Q: What does HISS give for an interstitial O2 molecule in amorphous In-Zn oxide (In:Zn = 1:2) (at a site beside a void where it rests at charge 0 as a triplet O2 molecule, with O bonded to In at 2.38 Å, and O bonded to In at 2.57 Å) (remark: a learned potential made the glass; not checked against measurements, and a related check on crystals missed; one site in one model)?
A: The effective U parameter (correlation energy) is 0.98 eV.